1. adsorbate-free Mo(110), N atom (bonded to H, C and Si, and to Mo of the surface; one of 2 alike) of intact adsorbed SiH2(NHtBu)2, coverage 0.65 per nm²: RPBE ΔSCF on r²SCAN+rVV10 geometries (remark: not checked against measurements; at best metastable, as a reacted form is lower) core-level N 1s binding-energy shift (relative to N bonded to H, C and Si in gaseous SiH2(NHtBu)2, after adding the adsorbate-free surface's work function) -0.26 eV
2. amorphous InGaZnO4 (cooled at 270 K/ps), O atom (bonded to 1 Ga and 3 Zn; 3.16 Å from the defect) at interstitial H (charge +1; as a hydroxyl; nearest metals Zn at 2.3 Å, Zn at 2.6 Å, In at 2.7 Å, Ga at 2.7 Å and Zn at 2.7 Å): DFT (r2SCAN) (remark: such values missed their lab check; a learned potential made the glass) NQCC C_Q for ¹⁷O -2.36 MHz, ηQ 0.30